Calculated properties

Task: estimate the DFT-r2SCAN result for ScIrRhSi2 [I-4m2].
Answer: calculated density 8.489 g/cm^3, mean nearest-neighbor separation 2.489 Å, a-axis length 3.988 Å, lattice parameter c 9.745 Å and average nearest-neighbor distance at the 4-coordinate Ir site 2.364 Å

Task: estimate the DFT-r2SCAN result for W2Ru3Al3 [Amm2].
Answer: calculated density 10.87 g/cm^3, mean nearest-neighbor separation 2.606 Å, a-axis length 4.489 Å, cell parameter along the b axis 5.650 Å, lattice parameter c 9.057 Å and average nearest-neighbor distance at the 12-coordinate Al site 2.725 Å

Task: estimate the DFT-r2SCAN result for Sr4Se3S [Pm-3m].
Answer: calculated density 4.269 g/cm^3, mean nearest-neighbor separation 3.111 Å, a-axis length 6.223 Å, mean nearest-neighbour (NN) distance of sulfur for a coordination number of 6 3.111 Å and mean nearest-neighbour (NN) distance of selenium for a coordination number of 6 3.111 Å

Q: What does DFT-r2SCAN give for NbRu2 [I4/mmm]?
A: The calculated density is 10.79 g/cm^3, the mean nearest-neighbor separation is 2.626 Å, the a-axis length is 2.748 Å, the lattice parameter c is 12.03 Å and the average nearest-neighbor distance at the 12-coordinate Nb site is 2.857 Å.

Task: estimate the DFT-PBEsol result for Au2Al [P2_1/m].
Answer: calculated density 13.87 g/cm^3, mean nearest-neighbor separation 2.569 Å, a-axis length 4.341 Å, cell parameter along the b axis 3.625 Å, lattice parameter c 6.715 Å and β (conventional cell) 107.5 degrees

Task: estimate the DFT-r2SCAN result for KNaS [Pnma].
Answer: calculated density 1.518 g/cm^3, mean nearest-neighbor separation 2.779 Å, a-axis length 10.18 Å, cell parameter along the b axis 6.026 Å, lattice parameter c 6.719 Å and average nearest-neighbor distance at the 2-coordinate Na site 2.615 Å

Q: What does DFT-r2SCAN give for ScCdGa [P-6m2]?
A: The calculated density is 6.427 g/cm^3, the mean nearest-neighbor separation is 2.788 Å, the a-axis length is 4.563 Å, the lattice parameter c is 3.255 Å and the average nearest-neighbor distance at the 3-coordinate Cd site is 2.634 Å.

Task: estimate the DFT-PBEsol result for BaCa2C3N6 [C2/m].
Answer: calculated density 2.934 g/cm^3, mean nearest-neighbor separation 1.567 Å, a-axis length 6.666 Å, cell parameter along the b axis 11.54 Å, lattice parameter c 5.456 Å and β (conventional cell) 114.4 degrees

Task: estimate the r2SCAN+D3(BJ) result for As3PTe6 [Cm].
Answer: calculated density 5.908 g/cm^3, mean nearest-neighbor separation 2.665 Å, a-axis length 14.52 Å, cell parameter along the b axis 3.983 Å, lattice parameter c 9.964 Å and β (conventional cell) 94.86 degrees

Task: estimate the DFT-r2SCAN result for BaCa2I4Br2 [C2].
Answer: calculated density 3.809 g/cm^3, mean nearest-neighbor separation 3.041 Å, a-axis length 7.787 Å, cell parameter along the b axis 13.47 Å, lattice parameter c 7.362 Å and β (conventional cell) 91.93 degrees

Q: What does DFT-r2SCAN give for Sc2TiN3 [P-3m1]?
A: The calculated density is 4.681 g/cm^3, the mean nearest-neighbor separation is 2.181 Å, the a-axis length is 3.103 Å, the lattice parameter c is 7.648 Å and the average nearest-neighbor distance at the 6-coordinate Ti site is 2.149 Å.

Q: What does DFT-r2SCAN give for LaNbSe4 [P2/c]?
A: The calculated density is 5.614 g/cm^3, the mean nearest-neighbor separation is 2.608 Å, the a-axis length is 6.744 Å, the cell parameter along the b axis is 7.074 Å, the lattice parameter c is 7.005 Å and the β (conventional cell) is 104.2 degrees.

Q: What does DFT-r2SCAN give for Pt6MgAl [Fm-3m]?
A: The calculated density is 17.01 g/cm^3, the mean nearest-neighbor separation is 2.762 Å, the a-axis length is 7.813 Å, the mean nearest-neighbour (NN) distance of aluminum for a coordination number of 12 is 2.762 Å and the mean nearest-neighbour (NN) distance of magnesium for a coordination number of 12 is 2.762 Å.

Task: estimate the DFT-HSE06 result for AsPO4 [Cmcm].
Answer: calculated density 3.461 g/cm^3, mean nearest-neighbor separation 1.590 Å, a-axis length 6.591 Å, cell parameter along the b axis 6.480 Å, lattice parameter c 7.635 Å and average nearest-neighbor distance at the 8-coordinate As site 2.410 Å

Q: What does DFT-r2SCAN give for Fr6O2IBr [P-6m2]?
A: The calculated density is 6.198 g/cm^3, the mean nearest-neighbor separation is 3.129 Å, the a-axis length is 8.196 Å, the lattice parameter c is 7.263 Å, the mean nearest-neighbour (NN) distance of iodine for a coordination number of 12 is 4.252 Å and the mean nearest-neighbour (NN) distance of bromine for a coordination number of 12 is 4.250 Å.

Task: estimate the DFT-HSE06 result for Zn2ZrTiN4 [P2/m].
Answer: calculated density 6.418 g/cm^3, mean nearest-neighbor separation 2.143 Å, a-axis length 5.304 Å, cell parameter along the b axis 3.129 Å, lattice parameter c 5.416 Å and β (conventional cell) 110.2 degrees